Simulation summary

hybrid DFT (HSE06) predicts that a neutral Ga vacancy in GaAl5P6 in R3 (48-atom cell, from the pure elements) has a formation enthalpy of 5.21 eV.
DFT (r2SCAN) predicts that Va_Al⁰ in La₆Al₂O in Fm-3m (36-atom host supercell, chemical potentials taken from the elemental phases) (remark: doubtful) has a formation enthalpy of 2.68 eV.
DFT (PBEsol) gives Va_Ge⁰ in W₂Mo₂GeSi₇ in P4mm (48-atom host supercell, chemical potentials taken from the elemental phases) a formation enthalpy of 2.14 eV.
PET-OMAD-S (machine-learned potential) predicts that Y_Sc⁰ (8-fold site) in YSc₄Ir₅ in P4/mmm (40-atom host supercell, chemical potentials taken from the elemental phases) has a formation enthalpy of 0.79 eV.
AM05 gives Hᵢ⁰ in PtAgCu₃ in I4mm (25-atom host supercell, chemical potentials taken from the elemental phases) (remark: doubtful: it includes the strain energy of another functional's geometry) a formation enthalpy of -0.02 eV.
PBEsol+SOC gives Va_U⁰ in UV₂ in Fd-3m (supercell of 24 atoms, under vanadium-rich conditions) a formation enthalpy of 4.98 eV.
BEEF-vdW gives a neutral Ga-on-Cr antisite (6-fold site) in Cr3GaC2 in P63/mmc (48-atom cell, from the pure elements) (remark: doubtful: it includes the strain energy of another functional's geometry) a formation enthalpy of 2.91 eV.
GAM gives Va_Ti⁰ (site 1 of 3) in Ti₄CoCu₃ in I4mm (32-atom host supercell, chemical potentials taken from the elemental phases) (remark: doubtful: it includes the strain energy of another functional's geometry) a formation enthalpy of 3.81 eV.
DFT (LDA) predicts that Heᵢ⁰ in LiBa₃Nb₂O₉ in P-3m1 (30-atom host supercell, chemical potentials taken from the elemental phases) (remark: doubtful: it includes the strain energy of another functional's geometry) has a formation enthalpy of -0.36 eV.
WC gives Va_O⁰ (next to 2 Hf and 1 Nb) in HfNbO₄ in P-42₁m (24-atom host supercell, chemical potentials taken from the elemental phases) (remark: doubtful: it includes the strain energy of another functional's geometry) a formation enthalpy of 6.46 eV.
HSE06+D3(BJ) gives Va_Se⁰ (next to 3 Sn) in SnZnSe₂ in P6₃mc (32-atom host supercell, chemical potentials taken from the elemental phases) (remark: doubtful: it includes the strain energy of another functional's geometry) a formation enthalpy of 1.92 eV.
hybrid DFT (HSE06) predicts that Va_Co⁰ in YbCoIn₅ in P4/mmm (28-atom host supercell, chemical potentials taken from the elemental phases) (remark: doubtful: it includes the strain energy of another functional's geometry) has a formation enthalpy of -0.17 eV.